Q: What does r²SCAN give for a sheet of Sn2Si2S2Te3Se3 (remark: doubtful: it includes the strain energy of another functional's geometry)?
A: The energy of mixing from SnSiSSe3 and SnSiSTe3 as such sheets is 12.17 meV/atom.